{"formula": "Sr2HfPbO6", "sg": "C2/m", "xc": "HSE06@PBE", "calculated band-gap energy [eV]": 3.86}
{"formula": "SnO2", "sg": "R32", "xc": "PBEsol+D3(BJ)", "calculated band-gap energy [eV]": 2.17, "experiment": "SnO2 (phase not stated): band gap 3.6 eV (macroscopic bulk)"}